DFT results

Within r²SCAN, the (50-51) twin boundary in WC-type TaN (remark: a lower structure may exist) is found to have a minimum N-N distance of 2.58 Å, a minimum N-Ta distance of 2.07 Å and a minimum Ta-Ta distance of 2.79 Å.